Simulation summary

decomposition of HCOOH* to HCOO* + H* over Ir(111) in the presence of coadsorbed cyclopentadienyl (Cp) at 1.9 nm⁻², 1.61 nm² cell; optB88-vdW//rev-vdW-DF2 (remark: the same calculation in rev-vdW-DF2 missed its lab check on clean surfaces' barriers; the layer has a lower arrangement that the search missed; the clean surface's cell may differ in width); ΔΔE_TS (covered − clean, each vs. gas phase): -0.11 eV
surface reaction Si₂Cl₆* → SiCl₂SiCl₃* + Cl* over IrSi(011), Si-terminated, axes b < a < c, with a preadsorbed F density of 5.1 per nm², 1.57 nm² cell; RPBE//rev-vdW-DF2 (remark: the saddle has no imaginary mode on a rigid slab; it binds differently on the clean surface); ΔΔE_TS (covered − clean, each vs. gas phase): 1.55 eV
the reaction Si2H6* → SiH3SiH2* + H* on Si-terminated NiSi2(111) precovered with 15.6 Ni per nm², 1.15 nm² cell; rev-vdW-DF2 (remark: this method missed its lab check on clean surfaces' barriers; the surface itself rearranges; it binds differently on the clean surface); ΔΔE_TS (covered − clean, each vs. gas phase): -2.34 eV
elementary step Co(CH₂CHCH₂)(CO)₃* → Co(CH₂CHCH₂)(CO)₂* + CO* on CoSi(100) (Co/Si termination) precovered with 5.1 I per nm², 1.56 nm² cell; RPBE//rev-vdW-DF2 (remark: it binds differently on the clean surface; the clean surface's value is doubtful); ΔΔE_TS (covered − clean, each vs. gas phase): 3.91 eV
CH₃OH* → CH₃O* + H* on Ru(0001) precovered with 1.3 dmpd nm⁻², 1.59 nm² cell, dmpd: 2,4-dimethylpentadienyl; r2SCAN+rVV10//rev-vdW-DF2 (remark: the same calculation in rev-vdW-DF2 missed its lab check on clean surfaces' barriers; the clean surface's cell may differ in width); ΔΔE_TS (covered − clean, each vs. gas phase): -0.03 eV
the reaction (CH3)2NNH2* → N(CH3)2* + NH2* on Mo(110) precovered with 2.3 acac per nm², 1.75 nm² cell, acac: acetylacetonate; rev-vdW-DF2 (remark: this method missed its lab check on clean surfaces' barriers; the layer has a lower arrangement that the search missed; the clean surface's cell may differ in width); ΔΔE_TS (covered − clean, each vs. gas phase): 0.69 eV
reaction NiCp(NO)* → Ni(NO)* + (Cp)* on Ni-terminated δ-Ni2Si(100) (axes b < a < c) precovered with 7.6 H per nm², 1.05 nm² cell; optB88-vdW//rev-vdW-DF2 (remark: the same calculation in rev-vdW-DF2 missed its lab check on clean surfaces' barriers; the barrier may be too high, as the path starts above the reactants' lowest state; the layer rearranges into a higher form than its reference, and a lower one may exist; the clean surface was searched harder than the layer); ΔΔE_TS (covered − clean, each vs. gas phase): 0.99 eV
splitting of HCOOH* into HCO* and OH* on the (111) face of rhodium with preadsorbed fluorine at 9.9 × 10¹⁴ cm⁻², 1.01 nm² cell; r2SCAN+rVV10//rev-vdW-DF2 (remark: the same calculation in rev-vdW-DF2 missed its lab check on clean surfaces' barriers; the layer rearranges into a higher form than its reference, and a lower one may exist; the slab's lower magnetic state isn't used; the clean surface's value is doubtful); ΔΔE_TS (covered − clean, each vs. gas phase): 0.75 eV
SiH₄* → SiH₃* + H* step on a NiSi(111) slab with Ni/Si termination and 1.9 Me-amd per nm² already adsorbed, 1.54 nm² cell, Me-amd: N,N'-dimethylacetamidinate; r2SCAN+rVV10//rev-vdW-DF2 (remark: the same calculation in rev-vdW-DF2 missed its lab check on clean surfaces' barriers; the search may have missed a lower arrangement of the layer; the clean surface's cell may differ in width; the clean surface's value is doubtful; it binds differently on the clean surface); ΔΔE_TS (covered − clean, each vs. gas phase): 0.06 eV
surface reaction SiH₂Cl₂* → SiH₂Cl* + Cl* over PtSi(011), Si-terminated, axes b < a < c, with a preadsorbed F density of 5.1 per nm², 1.58 nm² cell; r2SCAN+rVV10//rev-vdW-DF2 (remark: the same calculation in rev-vdW-DF2 missed its lab check on clean surfaces' barriers; it binds differently on the clean surface); ΔΔE_TS (covered − clean, each vs. gas phase): 1.37 eV
SiHCl₃* → SiHCl₂* + Cl* on CsCl-type RuSi(110), Ru/Si termination, 2.1 C(CH2)3 per nm² precoverage, 0.97 nm² cell, tmm: trimethylenemethane; RPBE//rev-vdW-DF2 (remark: the clean surface's value is doubtful); ΔΔE_TS (covered − clean, each vs. gas phase): -0.11 eV
MoO₂* scission to MoO* + O* on Si-terminated Mo₃Si (110) precovered by 11.8 O nm⁻², 1.35 nm² cell; RPBE//rev-vdW-DF2 (remark: the layer has a lower arrangement that the search missed; the surface itself rearranges; the layer rearranges into a higher form than its reference, and a lower one may exist); ΔΔE_TS (covered − clean, each vs. gas phase): 1.15 eV
the reaction Cu(hfac)(vtms)* → Cu(vtms)* + hfac* on Al-terminated θ-CuAl2(001) precovered with 1.6 CH3CH(CH2)CH3 per nm², 1.83 nm² cell, hfac: hexafluoroacetylacetonate, vtms: vinyltrimethylsilane, SiC5H12; r2SCAN+rVV10//rev-vdW-DF2 (remark: the same calculation in rev-vdW-DF2 missed its lab check on clean surfaces' barriers; the layer has a lower arrangement that the search missed; the clean surface's value is doubtful); ΔΔE_TS (covered − clean, each vs. gas phase): -0.09 eV
reaction SiH3CH3* → CH3* + SiH3* on Si-terminated TaSi2(10-12) precovered with 7.9 CH3 per nm², 1.53 nm² cell; optB88-vdW//rev-vdW-DF2 (remark: the same calculation in rev-vdW-DF2 missed its lab check on clean surfaces' barriers; the layer has a lower arrangement that the search missed; the barrier may be too high, as the path starts above the reactants' lowest state; the surface itself rearranges; counts from the reactant's rearranged layer; the top may be too high, as its layer is in a higher form than the reactant's; the clean surface's value is doubtful; further bonds break past the saddle); ΔΔE_TS (covered − clean, each vs. gas phase): 1.52 eV
Co(CO)₃(NO)* → Co(CO)₂(NO)* + CO* step on a mixed Al/Co-terminated CoAl(110) slab carrying 3.3 co-adsorbed C₂H₅ per nm², 0.91 nm² cell; RPBE//rev-vdW-DF2 (remark: the saddle has no imaginary mode on a rigid slab; the clean surface's value is doubtful; further bonds break past the saddle); ΔΔE_TS (covered − clean, each vs. gas phase): 0.34 eV
the reaction IrCl(CO)3* + Al* → Ir(CO)3* + AlCl* on Al/Ir-terminated IrAl(110) precovered with 3.9 Al per nm², 1.02 nm² cell; rev-vdW-DF2 (remark: this method missed its lab check on clean surfaces' barriers; only an estimate, as no saddle converged; the clean surface's cell may differ in width; the clean surface's value is doubtful; the top lies below the separated reactants or products); ΔΔE_TS (covered − clean, each vs. gas phase): 0.62 eV
reaction Ti(CH3)2Cp2* → Ti(cyclo[CCHCHCHCH])(CH3)2(Cp)* + H* on Si-terminated C54-TiSi2(111) precovered with 8.8 Cl per nm², 1.82 nm² cell; optB88-vdW//rev-vdW-DF2 (remark: the same calculation in rev-vdW-DF2 missed its lab check on clean surfaces' barriers; the barrier may be far too high, as the path may not begin at the reactant's lowest pose; the surface itself rearranges; counts from the reactant's rearranged layer; the top may be too high, as its layer is in a higher form than the reactant's; may include a further rebuilding of the surface; it binds differently on the clean surface); ΔΔE_TS (covered − clean, each vs. gas phase): 1.56 eV
SiHCl₃* dissociation to SiCl₃* + H* on the (101̄2) face of Si-terminated NbSi₂ carrying 7.8 CH₃ per nm², 1.53 nm² cell; optB88-vdW//rev-vdW-DF2 (remark: the same calculation in rev-vdW-DF2 missed its lab check on clean surfaces' barriers; the surface itself rearranges; the layer rearranges into a higher form than its reference, and a lower one may exist; may include a further rebuilding of the surface; the saddle is mainly another motion than the bond's breaking; the clean surface's value is doubtful); ΔΔE_TS (covered − clean, each vs. gas phase): 1.03 eV
reaction Al(CH3)2Cl* → Al(CH3)Cl* + CH3* on Al-terminated γ-TiAl(110) precovered with 6.6 I per nm², 1.37 nm² cell; RPBE//rev-vdW-DF2 (remark: the saddle has no imaginary mode on a rigid slab; the surface itself rearranges; the layer rearranges into a higher form than its reference, and a lower one may exist; may include a further rebuilding of the surface; it binds differently on the clean surface); ΔΔE_TS (covered − clean, each vs. gas phase): 3.53 eV
MoCl₅* dissociation to MoCl₄* + Cl* on the (112) face of Si-terminated tetragonal MoSi₂ carrying 6.5 CH₃ per nm², 1.24 nm² cell; RPBE//rev-vdW-DF2 (remark: the layer has a lower arrangement that the search missed; the surface itself rearranges; may include a further rebuilding of the surface; it binds differently on the clean surface); ΔΔE_TS (covered − clean, each vs. gas phase): 2.62 eV
reaction AlH3(N(CH3)3)* → AlH2(N(CH3)3)* + H* on Al/Ni-terminated NiAl(110) precovered with 3.0 (EtCp) per nm², 1.64 nm² cell; r2SCAN+rVV10//rev-vdW-DF2 (remark: the same calculation in rev-vdW-DF2 missed its lab check on clean surfaces' barriers; the clean surface's cell may differ in width); ΔΔE_TS (covered − clean, each vs. gas phase): 1.00 eV
Al(C₂H₅)₃* → Al(C₂H₅)₂* + C₂H₅* step on Al-terminated Al₃Ta(110) already holding 7.2 CH₃* per nm², 1.4 nm² cell; RPBE//rev-vdW-DF2 (remark: the layer has a lower arrangement that the search missed; only an estimate, as no saddle converged; it binds differently on the clean surface; the clean surface's value is doubtful); ΔΔE_TS (covered − clean, each vs. gas phase): 3.52 eV
surface step SiH₄* + Cl* → SiH₃* + HCl* on the Si-terminated (112) surface of tetragonal WSi₂ with 8.0 pre-adsorbed Cl per nm², 1.24 nm² cell; RPBE//rev-vdW-DF2 (remark: the layer has a lower arrangement that the search missed; the barrier may be too high, as the path starts above the reactants' lowest state; the surface itself rearranges; the layer rearranges into a higher form than its reference, and a lower one may exist; may include a further rebuilding of the surface); ΔΔE_TS (covered − clean, each vs. gas phase): 2.43 eV